At the PBEsol level, the (010) surface of TaNb2N3 in Amm2 (4.4 Å film) shows a density of states within about 0.2 eV of the Fermi energy of 0.926 states/eV per atom. At the LDA level, a sheet of Hf2VS4Se2 in Cm (1 layer) shows a density of states within about 0.2 eV of the Fermi energy of 0.504 states/eV per atom, a spin polarization near the Fermi level of 86.06 % and a maximum local spin moment of 1.133 μB. At the PET-OMat-S (machine-learned potential) level, InGa3AlP5 in R3m shows a C44 of 38.89 GPa, a VRH Poisson's ratio of 0.249, a Vickers hardness (empirical model) of 6.603 GPa, a longitudinal wave speed c_L in a polycrystal of 5.845 km s⁻¹, a polycrystalline shear wave velocity of 3.380 km s⁻¹ and a Debye temperature from elastic constants of 399.0 K. According to LDA, a (110)-oriented slab of BPC2 (film thickness ca. 11 Å, Miller indices {112} in the underlying tetragonal lattice, Al substitution at the outermost B positions) has a WF of 4.6 eV.